DFT results

crystal  symmetry  theory  lowest volume plasmon energy E_p [eV]  width of the hyperbolic region [eV]
CaLaNi2  Amm2  DFT-r2SCAN  9.39  0.00